First-principles data

Mn₂GeSi in P2₁, monoclinic was studied in r2SCAN, where its rigidity modulus equals 91 GPa and its elastic modulus (E) equals 226 GPa. Within r2SCAN+rVV10, TlAg2IO6 in R-3 is found to have a formation energy of -0.41 eV atom⁻¹. NiTeO₄ in P2₁2₁2, orthorhombic was studied in r2SCAN+U, where its ρ equals 6.44 g/cm³ and its ΔE vs. competing phases equals 69 meV per atom. MnYAsTe in Pmmn, orthorhombic was studied in r2SCAN+rVV10, where its net magnetization equals 0.00 μB per atom. Within r2SCAN, La₃O₄ in R3̄m, rhombohedral is found to have a ρ of 5.68 g/cm³, a ΔE vs. competing phases of 71 meV per atom and a cohesive energy (E_coh) of 6.74 eV atom⁻¹. Co4GeSi3 in R3 was studied in r2SCAN, where its rigidity modulus equals 119 GPa and its elastic modulus (E) equals 304 GPa. Within r2SCAN+rVV10, In2WN2 in P63/mmc is found to have a formation energy of -0.33 eV atom⁻¹. Ti₉N in Cmmm, orthorhombic was studied in r2SCAN, where its volume equals 15.8 Å^3/atom. CrMgCuLiO₄ in Cm, monoclinic was studied in r2SCAN+U (remark: the magnetic order is undecided), where its maximum local magnetic moment equals 2.42 Bohr magnetons, its magnetic polarization J equals 0.00 T and its FM stabilisation energy against the most favourable competing order equals -20 meV per magnetic atom. V₂PdZnO₆ in C2/m, monoclinic was studied in r2SCAN+U (remark: the magnetic order is undecided), where its net magnetization equals 0.21 μB per atom. Pb₅P₄O₁₅ in R3̄m, rhombohedral was studied in r2SCANh, where its volume equals 14.2 Å^3/atom. Within r2SCAN, Be2B2O5 in Cmc21 is found to have a volume of 7.2 Å^3/atom.